Calculated properties

r²SCAN+rVV10 run on TcCu2I6 [R-3, no. 148] finished: me* = 2.00 m0